Computed values

ZnTe in F-43m, +1% biaxial strain in the (111) plane | HSE06@PBE | calculated min. direct gap: 2.059 eV; vs experimental value: unstrained ZnTe (cubic, F-43m): band gap = 2.26 eV (300 K)
In<sub>2</sub>AlP<sub>3</sub> in I-4m2 | GW (G₀W₀@PBEsol) | calculated min. direct gap: 1.989 eV
Y<sub>2</sub>O<sub>2</sub>S (yttrium oxysulphide) in P-3m1, on the lattice of La2O2S | r2SCAN+rVV10 | calculated min. direct gap: 3.085 eV
Zn2STe in P3m1, +3% biaxial strain in the (0001) plane, other dimensions held | DFT (PBEsol) | calculated min. direct gap: 0.208 eV